DFT results

TaWO₄ in Cm, No. 8, 2D sheet, 1 layer / HISS / density of electronic states g(E) within roughly 0.2 eV on either side of the Fermi level 0.125 states/eV per atom
V2MoPd in P4/mmm, (110) surface, 6.5 Å film / vdW-DF3-opt2 / density of electronic states g(E) within roughly 0.2 eV on either side of the Fermi level 1.053 states/eV per atom